Calculated properties

single Cu adatom on the Cu_0.75Co_0.25 surface alloy on Cu(100) (alloyed in the top layer only) | PBEsol (remark: not checked against measurements; the added element's arrangement is assumed) | surface migration energy by the hopping mechanism, easiest direction: 0.719 eV | E_exch, barrier for swapping with a top-layer atom: 0.814 eV
single Mo adatom on the Ru(0001) surface whose outermost layer is one-quarter Ga | RPBE (remark: not checked against measurements; the added element's arrangement is assumed) | surface migration energy by the hopping mechanism, easiest direction: 1.165 eV
a single Cu adatom on two layers of pseudomorphic W on Mo(110) | r2SCAN+rVV10 (remark: not checked against measurements; the added element's arrangement is assumed) | surface migration energy by the hopping mechanism, easiest direction: 0.321 eV
H adatom on bare TiN(100) | rev-vdW-DF2 (remark: the same calculation in r2SCAN+rVV10 missed its lab check on barriers) | surface migration energy by the hopping mechanism, easiest direction: 0.487 eV
single Mo adatom on the Ta(110) surface whose outermost layer is one-quarter Ir | PBEsol (remark: not checked against measurements; the added element's arrangement is assumed) | surface migration energy by the hopping mechanism, easiest direction: 1.562 eV | E_exch, barrier for swapping with a top-layer atom: 1.337 eV
single Co adatom on the Co_0.75Ag_0.25 surface alloy on Co(0001) (alloyed in the top layer only) | r2SCAN+rVV10 (remark: not checked against measurements; the added element's arrangement is assumed) | surface migration energy by the hopping mechanism, easiest direction: 0.720 eV | E_exch, barrier for swapping with a top-layer atom: 1.321 eV
single carbon atom on the (111) face of silver | RPBE (remark: the same calculation in r2SCAN+rVV10 missed its lab check on barriers) | surface migration energy by the hopping mechanism, easiest direction: 0.142 eV
a single Cu adatom on W(110) under 3% of biaxial compression | PBEsol (remark: not checked against measurements) | surface migration energy by the hopping mechanism, easiest direction: 0.304 eV
a single Ir adatom on Si(100)-(2×1), with one Cl on each dimer atom | rev-vdW-DF2 (remark: the same calculation in r2SCAN+rVV10 missed its lab check on barriers; the adatom is metastable, as it's lower once it enters or rearranges the surface; it may sink or react before it hops; it lies within the top layers, so is no ordinary adatom; the saddle lies beneath the surface) | surface migration energy by the hopping mechanism, easiest direction: 1.116 eV